First-principles data

compound	functional	remark	rate per path of descending the step by exchange (25 °C) [s⁻¹]	rate per path of descending the step by exchange (100 °C) [s⁻¹]	rate per path of descending the step by exchange (250 °C) [s⁻¹]	rate per path of descending the step by exchange (400 °C) [s⁻¹]
single Cu adatom at an A-type step on Cu(111) with 50% Ni in the edge row, at every other site	transition-state theory on PBEsol with r²SCAN+rVV10's prefactor	the same calculation in r2SCAN+rVV10 missed its lab check on barriers; the added element's arrangement is assumed; the prefactor is assumed, and may be tenfold off	16000	690000	4.9e+07	5.2e+08